First-principles data

compound & system & functional & remark & mean NN distance d$_{NN}$ of Ti [angstrom] & Ti off-center displacement [angstrom] & avg. NN bond length of the replaced host atom (undoped) [angstrom] \\
\hline
2H-WS2 (P63/mmc) with Ti on 4.17% of the W sites (7.7×10²⁰ cm⁻³) & bulk layered crystal, periodic array of neutral dopants, at the undoped r2SCAN+rVV10 lattice, site symmetry -6m2 & r²SCAN+rVV10 & not checked against measurements & 2.414 & 0.00 & 2.409 \\